{"formula": "NbWGeSi3", "sg": "Cm, No. 8", "xc": "r2SCAN meta-GGA", "average nearest-neighbor distance around Nb (CN = 10) [Å]": 2.697}